formula  symmetry  method  reflectance (450 nm) [%]  reflectance (550 nm) [%]  reflectance (633 nm) [%]  reflectance (650 nm) [%]
Y<sub>3</sub>Ru<sub>2</sub>Ge<sub>3</sub>  Cmcm  r2SCAN meta-GGA  43  43  44  44
NbMnPt<sub>2</sub>  P4/mmm  r2SCAN meta-GGA  58  62  60  60
Bi2Cu2ScO4Se2  I4/mmm  r²SCAN+rVV10  26  24  19  20
La<sub>2</sub>Ru<sub>2</sub>In  C2/c  r2SCAN meta-GGA  55  55  54  54
Sr<sub>2</sub>Cu<sub>3</sub>Al<sub>6</sub>  P-62m  r2SCAN meta-GGA  54  55  58  58
Fe<sub>2</sub>Co<sub>3</sub>Ge  P-3m1  r2SCAN meta-GGA  52  54  60  62
Zr<sub>4</sub>C<sub>2</sub>O  C2/m  r2SCAN meta-GGA  39  43  49  50
Mg<sub>2</sub>Ir<sub>2</sub>Si<sub>3</sub>  C2/m  r2SCAN meta-GGA  39  40  46  47
V4W5  C2/m  r2SCAN meta-GGA  55  56  59  59
Y<sub>3</sub>Pd<sub>2</sub>Sn<sub>4</sub>  C2/m  r2SCAN meta-GGA  47  46  46  47
TbNi2Ge2  I4/mmm  r2SCAN meta-GGA  40  38  41  43
LiCa<sub>2</sub>Ge<sub>3</sub>  Pnnm  r2SCAN meta-GGA  41  40  39  39